With r²SCAN, we obtain for MgAg2In (space group Fm-3m) (remark: not checked against measurements; the lattice has imaginary phonons at 295 K in one or more functionals) a percentage In p character of the projected density of states at the Fermi level of 54 %.

With r²SCAN, we obtain for LiRhAl2 (space group Fm-3m) (remark: not checked against measurements) a Li s-state weight in the summed PDOS at EF of 1 %, a percentage Li p character of the projected density of states at the Fermi level of 2 %, a Rh s-state weight in the summed PDOS at EF of 2 %, a percentage Rh p character of the projected density of states at the Fermi level of 3 %, a Rh d-state weight in the summed PDOS at EF of 32 % and an Al s-state weight in the summed PDOS at EF of 4 %.

With r²SCAN, we obtain for B2 AuZn (space group Pm-3m) (remark: not checked against measurements; the lattice has imaginary phonons at 295 K in one or more functionals) an Au s-state weight in the summed PDOS at EF of 20 %, a percentage Au p character of the projected density of states at the Fermi level of 22 %, an Au d-state weight in the summed PDOS at EF of 13 %, a Zn s-state weight in the summed PDOS at EF of 20 %, a percentage Zn p character of the projected density of states at the Fermi level of 23 % and a Zn d-state weight in the summed PDOS at EF of 1 %.

Calculations on H-phase Ti2AlC with r²SCAN (remark: not checked against measurements) yield a Ti s-state weight in the summed PDOS at EF of 2 %, a percentage Ti p character of the projected density of states at the Fermi level of 2 %, a Ti d-state weight in the summed PDOS at EF of 82 %, an Al s-state weight in the summed PDOS at EF of 2 %, a percentage Al p character of the projected density of states at the Fermi level of 10 % and an Al d-state weight in the summed PDOS at EF of 1 %.

Calculations on MgPd5P (space group P4/mmm) with r²SCAN (remark: not checked against measurements) yield a Mg s-state weight in the summed PDOS at EF of 10 %, a percentage Mg p character of the projected density of states at the Fermi level of 1 %, a Pd s-state weight in the summed PDOS at EF of 14 %, a percentage Pd p character of the projected density of states at the Fermi level of 9 %, a Pd d-state weight in the summed PDOS at EF of 46 % and a P s-state weight in the summed PDOS at EF of 2 %.

With r²SCAN, we obtain for ScNi2In (space group Fm-3m) (remark: not checked against measurements) a percentage In p character of the projected density of states at the Fermi level of 18 %.

Calculations on LiRhIn2 (space group Fm-3m) with r²SCAN (remark: not checked against measurements) yield a Li s-state weight in the summed PDOS at EF of 1 %, a percentage Li p character of the projected density of states at the Fermi level of 1 %, a Rh s-state weight in the summed PDOS at EF of 2 %, a percentage Rh p character of the projected density of states at the Fermi level of 2 %, a Rh d-state weight in the summed PDOS at EF of 39 % and an In s-state weight in the summed PDOS at EF of 6 %.

Calculations on beta′-AgZn (space group Pm-3m) with r²SCAN (remark: not checked against measurements) yield an Ag s-state weight in the summed PDOS at EF of 20 %, a percentage Ag p character of the projected density of states at the Fermi level of 23 %, an Ag d-state weight in the summed PDOS at EF of 9 %, a Zn s-state weight in the summed PDOS at EF of 18 %, a percentage Zn p character of the projected density of states at the Fermi level of 28 % and a Zn d-state weight in the summed PDOS at EF of 1 %.